Calculated properties

AM05 predicts that SrCa5Zn4Ga2 [P3m1] (remark: doubtful: it includes the strain energy of another functional's geometry) has an energy of mixing from Ca3Zn2Ga and Sr3Zn2Ga in the P-3m1 structure of 8.400 meV/atom.